Q: What does DFT-r2SCAN give for an O atom (bonded to 2 In and 1 Ga; 2.96 Å from the defect) (the lower in shift of 2 such) at interstitial H (charge -1; as H on metal; nearest metals In at 1.8 Å, In at 2.0 Å, Ga at 3.1 Å, Ga at 3.5 Å and Ga at 3.7 Å) in a-In-Ga-O (cation ratio In:Ga = 1:1) (remark: not checked against measurements; a learned potential made the glass; usually not the lowest form at this charge; without the cell's charged background, about 0.2 eV higher per unit of positive charge; with the core hole its sign may differ)?
A: The O 1s binding energy shift in the initial-state approximation, relative to the O mean in the pristine film is -0.11 eV and the initial-state oxygen 1s core-electron binding energy minus that of the same atom without the defect is 0.06 eV.

Q: What does DFT-r2SCAN give for an O atom (bonded to 1 In and 2 Ga; 3.35 Å from the defect) at interstitial H (charge +1; as a hydroxyl; nearest metals Ga at 2.6 Å, In at 2.7 Å, In at 2.8 Å, In at 2.8 Å and Ga at 3.1 Å) in a-In-Ga-O (cation ratio In:Ga = 2:1) (remark: not checked against measurements; a learned potential made the glass; without the cell's charged background, about 0.2 eV higher per unit of positive charge; with the core hole its sign may differ)?
A: The O 1s binding energy shift in the initial-state approximation, relative to the O mean in the pristine film is -0.27 eV and the initial-state oxygen 1s core-electron binding energy minus that of the same atom without the defect is 0.31 eV.

Q: What does DFT-r2SCAN give for an O atom (bonded to 1 Ga and 2 Zn; 2.81 Å from the defect) at an O vacancy holding one H (charge -1; as H on metal; the missing O was bonded to 2 Ga and 1 Zn; nearest metals Ga at 1.9 Å, Zn at 2.1 Å, Ga at 2.6 Å, Zn at 3.0 Å and Zn at 3.1 Å) in a-Ga-Zn-O (cation ratio Ga:Zn = 1:1) (remark: not checked against measurements; a learned potential made the glass; metals trap two of the electrons; without the cell's charged background, about 0.2 eV higher per unit of positive charge; with the core hole its sign may differ)?
A: The O 1s binding energy shift in the initial-state approximation, relative to the O mean in the pristine film is -0.56 eV and the initial-state oxygen 1s core-electron binding energy minus that of the same atom without the defect is -0.06 eV.

Q: What does DFT-r2SCAN give for an O atom (bonded to 1 Ga and 2 Zn; 3.61 Å from the defect) at interstitial H (charge +1; as a hydroxyl; nearest metals Ga at 2.4 Å, Ga at 2.5 Å, Ga at 2.9 Å, Ga at 3.0 Å and Ga at 3.0 Å) in a-Ga-Zn-O (cation ratio Ga:Zn = 5:1) (remark: not checked against measurements; a learned potential made the glass; without the cell's charged background, about 0.2 eV higher per unit of positive charge; with the core hole its sign may differ)?
A: The O 1s binding energy shift in the initial-state approximation, relative to the O mean in the pristine film is -0.22 eV and the initial-state oxygen 1s core-electron binding energy minus that of the same atom without the defect is 0.14 eV.